Simulation summary

[HSE06 hybrid DFT] In3Ga2AlSb6 [Pm], Si substituting for Sb (next to 1 Ga and 3 In), 1 in 12: calculated widest gap in the density of states around EF = 0.642 eV, calculated gap between the highest occupied and lowest unoccupied levels = 0.000 eV